Computed values

When C migration by the interstitial mechanism in NiSi [Pnma] is calculated with PBEsol on rescaled r²SCAN geometries (remark: not checked against measurements; one hop wasn't confirmed by a DFT saddle, so a barrier may be higher; reaching this path from the most stable site may cost more), the 3D migration energy barrier E_m without zero-point correction is 0.93 eV and the energy barrier to diffusion in 3D with zero-point vibrational energy from r2SCAN is 0.90 eV.